YbNi2P2 (I4/mmm) | r2SCAN (remark: doubtful) | average DOS within approximately ±0.2 eV of the Fermi level 0.785 states/eV per atom
ScInGa2O6 (Imm2, no. 44) | r2SCAN | volume per atom 11.3 Å³ per atom
ScNbPt2Sn2 (Pmn2_1, no. 31) | HSEsol | calculated minimum vertical band gap 1.206 eV
Mg4AuCu (I422, no. 97), point defect Ag_Cu, 1 of 4 replaced | v2-sregTM | average DOS within approximately ±0.4 eV of the Fermi level 0.356 states/eV per atom
Ag2In2Sn (P4/mbm, no. 127) | r2SCAN (remark: doubtful: it includes the strain energy of another functional's geometry) | formation energy per atom 0.09 eV atom⁻¹
BSe (boron monoselenide) (Fmm2, no. 42), nanosheet, thickness 1 layer | revTPSS | hole effective mass (harmonic mean over directions) 0.216 m_0
HfSnGe2O8 (Cmmm, no. 65) | r²SCAN+rVV10 | electron effective mass 0.30 m_0
NiAs-type ScTe (P63/mmc), (11-20) surface, 18.2 Å film | r2SCAN | work function φ 3.38 eV
ZrNiGe (P63mc), (10-10) surface, 7.1 Å film | PBEsol | surface energy σ 2.43 J/m^2
Zr4RuRh (101) (P4/mmm, no. 123), 15.6 Å thick | LDA | average DOS within approximately ±0.2 eV of the Fermi level 0.883 states/eV per atom
PrCoGe3 (100) (I4mm, no. 107), 4.2 Å thick | SOGGA (remark: doubtful: it includes the strain energy of another functional's geometry) | surface energy σ 1.36 J/m^2
BeZn4S3Te2 (11-20) (R3m, no. 160), 3.9 Å thick | r2SCAN | E_vac − E_CBM 2.73 eV